Computed values

- clean monoclinic HfO2(-111) surface, etch step Cl2(g) → Cl (on 1 Hf and 1 O) + Cl (on 1 Hf) (Cl2 breaking its Cl-Cl bond), 1.31 nm² supercell: ωB97M-V//r2SCAN+rVV10 (remark: not checked against measurements; a higher saddle may lie on the way; the saddle covers only a later part of the step; the saddle covers only part of the step) reverse barrier 0.57 eV
- regular O atom near the a-SiO2/a-InGaZnO4 interface (model 2), 3.4 Å into the amorphous InGaZnO4 from interface 2, total charge +1, reaction: O-H → H on another O, sought towards the channel's middle: r²SCAN (remark: one path at one site in one model; the products have a lower arrangement; not checked against measurements) reverse barrier 1.05 eV, reaction energy (final less initial state) -0.41 eV
- near-interface oxygen vacancy in a-HfO2/a-InGaZnO4, 2.4 Å into the amorphous InGaZnO4 from interface 1, total charge +1, reaction: H in the O vacancy → the vacancy + H on a nearby anion: r²SCAN (remark: one path at one site in one model; the products have a lower arrangement; not checked against measurements) reverse barrier 0.41 eV, reaction energy (final less initial state) 0.74 eV
- near-interface Si dangling bond with three Si back-bonds at HfO2/Si(001), 0.7 Å into the Si from interface 2, the lower (001) face of Si against HfO2, total charge 0, reaction: Si• + HCl → Si-Cl + H: LC-ωPBE (remark: one path at one site in one model; the bonds that change differ from those named; the released atom ends up bonded, not free; an end point may not be fully relaxed; the products have a lower arrangement; not checked against measurements) reverse barrier 1.29 eV, reaction energy (final less initial state) -1.06 eV
- O-precovered Ru(0001) (0.25 ML, hcp hollows, 2×2 overlayer), reaction SiH3(NiPr2) → SiH3* + NiPr2* (dissociative adsorption), 1.01 nm² supercell: r2SCAN+rVV10 (remark: this method missed its lab check on barriers; a barrierless path may exist; other bonds change too) reverse barrier 0.12 eV
- near-interface Si dangling bond with three Si back-bonds at Al2O3/Si(001), 0.9 Å into the Si from interface 1, the upper (001) face of Si against Al2O3, total charge 0, reaction: Si• + HF → Si-F + H: HISS (remark: one path at one site in one model; the released atom ends up bonded, not free; more than one step, with one saddle converged; not checked against measurements) reverse barrier 0.59 eV
- an O vacancy near the interface of amorphous HfO2 on amorphous InGa3Zn2O8, 0.2 Å into the amorphous HfO2 from interface 1, total charge 0, reaction: the O vacancy + H2 → 2 H on its cations: r2SCAN+rVV10 (remark: one path at one site in one model; the products have a lower arrangement; not checked against measurements) reverse barrier 0.86 eV
- Cl-terminated Si(100)-(2×1), one Cl per dimer atom, etch step (*Si)2(*SiCl)Si• + IF5(g) → (*Si)2(*SiCl)SiF + IF4(g) (the dangling bond taking F from IF5), 1.18 nm² supercell: HSE06-D3(BJ)//r2SCAN+rVV10 with a ωB97M-V cluster correction (remark: r2SCAN+rVV10 missed its lab check on barriers; its electronic state is in doubt; semilocal DFT tends to lower or remove radicals' barriers) reverse barrier (from the adsorbed products) 2.27 eV, overall barrier (largest rise from any state to a later one, desorption included) 0.36 eV
- regular O atom near the interface of amorphous Al2O3 on β-Ga2O3(-201), 5.0 Å into the amorphous Al2O3 from interface 1, total charge +1, reaction: O-H → H on another O, sought towards the channel's middle: r²SCAN (remark: one path at one site in one model; the products have a lower arrangement; not checked against measurements) reverse barrier 0.60 eV, reaction energy (final less initial state) 0.42 eV
- O-vacancy defect near the interface between GeO2 and Ge(001), 0.6 Å into the amorphous GeO2 from interface 1, total charge 0, reaction: Ge-Ge + H2O → Ge-OH + H-Ge: r²SCAN (remark: one path at one site in one model; an end point may not be fully relaxed; may include a change elsewhere in the stack; not checked against measurements) reverse barrier 1.01 eV
- near-interface Si dangling bond with two C and one N back-bonds at nitrided SiO2 on 4H-SiC(11-20), 0.6 Å into the 4H-SiC from interface 1, total charge 0, reaction: Si• + HCl → Si-Cl + H: RPBE (remark: one path at one site in one model; the products have a lower arrangement; not checked against measurements) reverse barrier 0.44 eV
- otherwise H-covered Si(001)-2×1, reaction BH3(g) → BH2* + H* (dissociative adsorption; BH2 goes to the Ge atom and H to the Si atom) at the two atoms of one dimer (bare Si and bare Ge), 2.36 nm² cell: RPBE//r2SCAN+rVV10 (remark: r2SCAN+rVV10 missed its lab check on barriers; other bonds change too) reverse barrier 0.27 eV
- an O vacancy near the interface of La-doped HfO2/SiO2 on Si(001), 1.8 Å into the amorphous HfO2 from interface 2, the first interface of SiO2 with HfO2, total charge +1, reaction: H in the O vacancy → the vacancy + H on a nearby anion: HISS (remark: one path at one site in one model; the products have a lower arrangement; not checked against measurements) reverse barrier 0.74 eV, reaction energy (final less initial state) 2.59 eV
- bare TiN(100) surface, etch step *NH2 + *NH → *N + NH3(g) (NH3 forming from NH2 and a neighbouring NH; once the site has reacted with 3 HCl), 1.16 nm² supercell: r2SCAN+rVV10 (remark: not checked against measurements; a higher saddle may lie on the way; its electronic state is in doubt; the initial surface may have a lower form; the saddle covers only a later part of the step; the saddle covers only part of the step) reverse barrier (from the adsorbed products) 1.51 eV
- bare (10-10) surface of AlN, etch step *AlBr + HBr(g) → *AlBr-Br + H (on 1 N) (HBr splitting its H-Br bond; once the site has reacted with 1 HBr), cell area 0.93 nm²: r2SCAN+rVV10 (remark: not checked against measurements; a barrierless path may exist; the product isn't quite the equation's) reverse barrier (from an intermediate) 2.53 eV
- N vacancy near the Si3N4/Al0.25Ga0.75N interface, polar faces of Al0.25Ga0.75N, 1.2 Å into the amorphous Si3N4 from interface 1, the metal face, (0001), of Al0.25Ga0.75N against Si3N4, total charge +2, reaction: H in the N vacancy → the vacancy + H on a nearby anion: r²SCAN (remark: one path at one site in one model; a higher saddle may be missing; more than one step, with one saddle converged; the products have a lower arrangement; not checked against measurements) reverse barrier 2.40 eV